formula; space group; functional; density of states N(E) averaged over approximately EF ± 0.4 eV [states/eV per atom]
Ti2C; Pbcn; HSEsol; 0.478